Simulation summary

LAK on r²SCAN geometries run on MgZnO2:W (Pmc2₁, No. 26) with W substituting for 3.12% of the Mg (6.6×10²⁰ cm⁻³), ordered (non-random) alloy, ordered array of neutral dopants, undoped-host r2SCAN cell, site point group Cs, SOC off (remark: not checked against measurements; another form is close in energy, and other methods may prefer it) finished: shift on doping of the lowest level into which the conduction band edge splits (majority spin) = -0.774 eV, spectral weight of the lowest level into which the conduction band edge splits (majority spin) = 27 %, shift on doping of the second-lowest level into which the conduction band edge splits (majority spin) = 0.234 eV, spectral weight of the second-lowest level into which the conduction band edge splits (majority spin) = 69 %
HSE06 on r²SCAN geometries run on heavily sulfur-doped germanium (Fd-3m, 3.12% of sites substituted, 1.4×10²¹ cm⁻³), periodic arrangement of neutral dopant atoms, undoped bulk r2SCAN cell dimensions, without spin-orbit coupling, E_CBM evaluated at L (remark: not checked against measurements; its carriers are neither clearly free nor bound; the conduction band edge is ill-defined) finished: shift on doping of the lowest level into which the conduction band edge splits = -0.891 eV, spectral weight of the lowest level into which the conduction band edge splits = 20 %, shift on doping of the second-lowest level into which the conduction band edge splits = -0.067 eV, spectral weight of the second-lowest level into which the conduction band edge splits = 72 %